DFT results

am-InGaZnO4, Ga atom (neighbours O at 1.82, 1.84, 1.86 and 1.92 Å; nearest metal Ga at 2.82 Å), defect-free, quenched sample 3 by HSE06 ΔSCF on r²SCAN geometries (remark: not checked against measurements; a learned potential made the glass) => ΔBE(Ga 2p) relative to the Ga mean in the defect-free film -0.27 eV
am-Ga2O3, Ga atom (neighbours O at 1.88, 1.88, 1.89, 1.94 and 2.20 Å; nearest metal Ga at 3.05 Å; 3.13 Å from the defect) at interstitial H (charge +1; as a hydroxyl; nearest metals Ga at 2.3 Å, Ga at 2.4 Å, Ga at 2.5 Å, Ga at 2.7 Å and Ga at 3.1 Å) by LAK ΔSCF on r²SCAN geometries (remark: not checked against measurements; a learned potential made the glass; without the cell's charged background, about 0.2 eV higher per unit of positive charge) => ΔBE(Ga 2p) relative to the Ga mean in the defect-free film 0.10 eV